H-covered (0001) surface of the 4H polytype of SiC, with bilayer steps, reaction SiH3(g) + H* → SiH4(g) (abstraction by a radical) at a surface C atom at a step's edge, 2.62 nm² slab cell; r²SCAN+rVV10; d(Si–H) at the TS (bond formed) 1.63 Å; d(C–H) at the TS (bond cleaved) 1.57 Å; lower bound on the imaginary frequency of the transition state 900 1/cm
bare TiN(100), reaction C4H12NSi* + H2 → C4H13NSi + H* at a full inhibitor layer of bis(dimethylamino)dimethylsilane (bound by SiMe2(NMe2)2 → SiC4H12N* + C2H6N*; 1.1 per nm²), 1.78 nm² cell; r²SCAN+rVV10 (remark: its electronic state is in doubt; other bonds change too); dTS(Si–H) of the bond formed in the reaction 1.56 Å; dTS(H–N) of the bond formed in the reaction 1.03 Å; H-H separation in the transition state, bond broken in the reaction 1.80 Å; dTS(Si–N) of the bond cleaved in the reaction 1.99 Å; dTS(N–Ti) of the bond cleaved in the reaction 2.26 Å; lower bound on the imaginary frequency of the transition state 119 1/cm
methyl-terminated amorphous SiO2 with residual OH (2.8 Si-CH3 and 1.4 OH per nm²), a model of SiOCH, reaction C6H15Si* + H2 → C6H16Si + H* at a full inhibitor layer of butyl(dimethylamino)dimethylsilane (bound by SiMe2(nBu)(NMe2) + H* → SiC6H15* + C2H7N; 0.7 per nm²), lateral cell area: 1.45 nm²; r²SCAN+rVV10 (remark: one patch of a glass that a learned potential made; the slab may have a lower form); dTS(Si–H) of the bond formed in the reaction 1.75 Å; dTS(H–O) of the bond formed in the reaction 1.31 Å; H-H separation in the transition state, bond broken in the reaction 0.92 Å; dTS(Si–O) of the bond cleaved in the reaction 2.09 Å; lower bound on the imaginary frequency of the transition state 925 1/cm; zero-point energy correction to the transition-state energy relative to the separated reactants 0.11 eV
Si(111), with one H on each top Si atom, etch step (*Si)GeH2F → *SiH + GeHF(g) (GeHF leaving), 1.15 nm² cell; r²SCAN+rVV10 (remark: other bonds change too; the saddle covers only a later part of the step); Si-H separation at the saddle point (bond formed in the reaction) 1.81 Å; r(Ge-H) at the TS, bond broken 1.69 Å; r(Ge-Si) at the TS, bond broken 2.74 Å; lower bound on the imaginary frequency of the transition state 28 1/cm
adsorbate-free W(110), reaction SiH3* → SiH2* + H* (further dissociation; following SiH4 → SiH3* + H*; the grafted Si is bonded to three W of the surface), 1.13 nm² slab cell; r²SCAN+rVV10; d(Si–H) at the TS (bond cleaved) 2.04 Å; lower bound on the imaginary frequency of the transition state 525 1/cm